First-principles data

- low-density amorphous InGaZnO4 (5.24 g/cm³), O atom (bonded to 2 In and 1 Ga; 3.42 Å from the defect) at an O vacancy holding one H (charge -1; as H on metal; the missing O was bonded to 1 In and 2 Zn; nearest metals In at 1.7 Å, Zn at 1.8 Å, Zn at 1.9 Å, Zn at 2.5 Å and Zn at 3.2 Å): r2SCAN (remark: such values missed their lab check; a learned potential made the glass; metals trap two of the electrons, and in HSE06 such forms are almost never as stable as charge +1) nuclear quadrupole coupling constant C_Q of ¹⁷O 5.54 MHz, quadrupole asymmetry parameter η 0.60
- rutile TiO2 with 1 Ba for Ti and 2 F for O in 16 formula units, lowest arrangement found, stress-free, space group P1, the ideal rutile cell's axes a ≤ b: PBEsol on r²SCAN+rVV10 geometries (remark: this method missed its lab check; the rutile cell is partly reconstructed; the rutile cell can't hold a distortion that may lower it) electronic dielectric constant along a 6.40, ε∞ (E ∥ b) 6.34, ε∞ (E ∥ c) 7.44